Computed values

We ran r2SCAN on In2VZr3C2 (11-20) (No. 156) (6.5 Å film) and found that its electronic density of states near the Fermi level (within about 0.2 eV) is 0.640 states/eV per atom.
We ran optB88-vdW on Pd3Ca2Sb2 (100) (No. 12) (5.0 Å film) (remark: doubtful) and found that its electronic density of states near the Fermi level (within about 0.2 eV) is 0.677 states/eV per atom.
When the (100) surface of Fe8Si (I4/mmm) (10.9 Å film) is calculated with rMS-RPBEl, the electronic density of states near the Fermi level (within about 0.2 eV) is 0.968 states/eV per atom, the electron spin polarization in an energy window around E_F is 0.34 % and the maximum atom-resolved spin moment is 2.933 μB.
When the (100) surface of BaPdCuSb2 (P4/nmm) (4.7 Å film) is calculated with r2SCAN+SOC (remark: doubtful), the electronic density of states near the Fermi level (within about 0.2 eV) is 0.415 states/eV per atom.
We ran r2SCAN on AlAg3Au4 (110) (No. 123) (6.3 Å film) (remark: doubtful) and found that its electronic density of states near the Fermi level (within about 0.2 eV) is 0.303 states/eV per atom.
We ran r2SCAN on In6TiSc5 (001) (No. 71) (19.9 Å film) and found that its electronic density of states near the Fermi level (within about 0.2 eV) is 0.577 states/eV per atom and its maximum atom-resolved spin moment is 1.464 μB.
We ran r2SCAN on Sn2PdMg2 (001) (No. 141) (9.8 Å film) (remark: doubtful) and found that its electronic density of states near the Fermi level (within about 0.2 eV) is 0.413 states/eV per atom.
When ScY4S4 (No. 87) is calculated with HSE06, the electronic density of states near the Fermi level (within about 0.2 eV) is 0.523 states/eV per atom.
When a film with its surfaces parallel to the (100) planes of Ir3W (about 9 Å thick ({0001} on the underlying hexagonal axes), with Ni for the outermost Ir) is calculated with r2SCAN, the electronic density of states near the Fermi level (within about 0.2 eV) is 0.854 states/eV per atom.
We ran r2SCAN-L on PtHfGe (10-10) (No. 189) (17.4 Å film) and found that its electronic density of states near the Fermi level (within about 0.2 eV) is 0.525 states/eV per atom.
When Ti2Zr3Mg (No. 123) is calculated with PBEsol, the electronic density of states near the Fermi level (within about 0.2 eV) is 1.099 states/eV per atom, the G_Hill is 40.20 GPa, the Young's modulus (Voigt–Reuss–Hill average) is 103.8 GPa, the elastic constant C11 is 151.6 GPa, the elastic constant C12 is 37.86 GPa and the elastic constant C13 is 59.71 GPa.
When MoTi2CrN4 (No. 156) is calculated with PBEsol (remark: doubtful: the average over energy may be far from the value at the Fermi level itself, and can even change the other way), the electronic density of states near the Fermi level (within about 0.2 eV) is 0.639 states/eV per atom.
We ran N12 on IrFe8 (No. 139) and found that its electronic density of states near the Fermi level (within about 0.2 eV) is 0.831 states/eV per atom, its electron spin polarization in an energy window around E_F is 15.39 % and its maximum atom-resolved spin moment is 2.491 μB.
We ran r2SCAN on PbCa (110) (No. 123) (10.1 Å film) (remark: doubtful) and found that its electronic density of states near the Fermi level (within about 0.2 eV) is 0.435 states/eV per atom.
We ran r2SCAN+SOC on ordered Sr0.5Ca0.5Si2 (100) (No. 119) (6.5 Å film) and found that its electronic density of states near the Fermi level (within about 0.2 eV) is 0.407 states/eV per atom.
When Ru2YbGe2 (100) (No. 139) (8.4 Å film) is calculated with r2SCAN (remark: doubtful: the average over energy may be far from the value at the Fermi level itself, and can even change the other way), the electronic density of states near the Fermi level (within about 0.2 eV) is 1.773 states/eV per atom.
When Al4Fe5W (101) (No. 123) (8.5 Å film) is calculated with r2SCAN (remark: doubtful: the cell isn't fully relaxed), the electronic density of states near the Fermi level (within about 0.2 eV) is 0.609 states/eV per atom, the electron spin polarization in an energy window around E_F is -11.31 % and the maximum atom-resolved spin moment is 3.009 μB.
When AlCu2Ag (100) (No. 59) (12.9 Å film) is calculated with r2SCAN+SOC, the electronic density of states near the Fermi level (within about 0.2 eV) is 0.368 states/eV per atom.
When Al6NiFe5 (010) (No. 65) (12.1 Å film) is calculated with PBEsol, the electronic density of states near the Fermi level (within about 0.2 eV) is 0.940 states/eV per atom, the electron spin polarization in an energy window around E_F is -22.04 % and the maximum atom-resolved spin moment is 1.926 μB.
We ran PBEsol on Ga2Zn5La (100) (No. 71) (10.1 Å film) (remark: doubtful) and found that its electronic density of states near the Fermi level (within about 0.2 eV) is 0.437 states/eV per atom.
When Rh6VTi5 (001) (No. 71) (12.1 Å film) is calculated with HISS, the electronic density of states near the Fermi level (within about 0.2 eV) is 0.482 states/eV per atom.
We ran r2SCAN on AgAuPd (No. 5) and found that its electronic density of states near the Fermi level (within about 0.2 eV) is 0.294 states/eV per atom.
We ran BEEF-vdW on a film with its surfaces parallel to the (100) planes of Bi2In3Ba2 (about 12 Å thick (on the ordered crystal's own axes), with As for the outermost Bi) (remark: doubtful) and found that its electronic density of states near the Fermi level (within about 0.2 eV) is 0.406 states/eV per atom.
We ran MGGAC on InAuPd4 (100) (No. 12) (8.4 Å film) and found that its electronic density of states near the Fermi level (within about 0.2 eV) is 0.549 states/eV per atom.
We ran HSE12 on AlMo3V3 (001) (No. 2) (11.4 Å film) and found that its electronic density of states near the Fermi level (within about 0.2 eV) is 0.576 states/eV per atom.
When a film with its surfaces parallel to the (100) planes of Rh3Ru (about 8 Å thick, with Co for the outermost Ru) is calculated with HSE06, the electronic density of states near the Fermi level (within about 0.2 eV) is 0.613 states/eV per atom, the electron spin polarization in an energy window around E_F is -8.49 % and the maximum atom-resolved spin moment is 2.559 μB.
We ran HSE06 on the (10-10) surface of HfNbCSn (P63mc) (8.4 Å film) and found that its electronic density of states near the Fermi level (within about 0.2 eV) is 0.499 states/eV per atom.
When a film with its surfaces parallel to the (101) planes of In2Co (about 8 Å thick, with Ir for the outermost Co) is calculated with PBEsol, the electronic density of states near the Fermi level (within about 0.2 eV) is 0.642 states/eV per atom, the electron spin polarization in an energy window around E_F is -5.88 % and the maximum atom-resolved spin moment is 0.473 μB.
When RuLiO3 (100) (No. 62) (10.3 Å film) is calculated with r2SCAN, the electronic density of states near the Fermi level (within about 0.2 eV) is 0.582 states/eV per atom.
When Al8Mo3 (100) (No. 12) (13.5 Å film) is calculated with MGGAC, the electronic density of states near the Fermi level (within about 0.2 eV) is 0.335 states/eV per atom.
We ran HSE06 on Sn4Cu2Ni (010) (No. 12) (4.1 Å film) and found that its electronic density of states near the Fermi level (within about 0.2 eV) is 0.383 states/eV per atom.
We ran HSE06 on the (110) surface of Nb2WMo8 (C2/m) (9.3 Å film) and found that its electronic density of states near the Fermi level (within about 0.2 eV) is 0.616 states/eV per atom.